CuSr2O4 (#139), (0 0 1) surface, thickness t = 18.1 Å
functional: PBE
electron work function: 3.6 eV

Ge2Si5C (I-4), (100) surface, 7.9 Å film
functional: PBE
electron work function: 4.7 eV

PtNiSi2 (Pmc21), (010) surface, 5.9 Å film
functional: r²SCAN
electron work function: 4.8 eV

PdSeS (Pca21), (010) surface, 17.6 Å film
functional: rev-vdW-DF2
electron work function: 4.5 eV

PbAg (#221), (1 1 0) surface, thickness t = 12.9 Å
functional: r²SCAN
electron work function: 4.0 eV

Al2CuS4, Sn on the Al site (4-fold site) in a sheet, 1/8 substitution
functional: revPBE
remark: doubtful
electron work function: 6.5 eV

fcc Ir (Fm-3m), (111) surface, 11.2 Å film
functional: PBE
electron work function: 5.5 eV
measured: work function = 5.76 eV (fcc, single crystal, (111) face, field emission retarding potential)

CaF2-type CoSi2, (1 1 1) surface, thickness t = 15.3 Å
functional: r²SCAN
electron work function: 5.3 eV
measured: CoSi2 (Fm-3m): work function = 4.4 eV